DFT results

Crystal & Space group & Case & Theory & d$_{NN}$(Au–Se) at q = +1 [Å] & d$_{NN}$(Au–Se) at q = 0 [Å] & d$_{NN}$(Au–Se) at q = -1 [Å] \\
\hline
2H-WSe2 & P63/mmc & interstitial Au & r2SCAN+rVV10 & 2.32 & 2.63 & 2.63 \\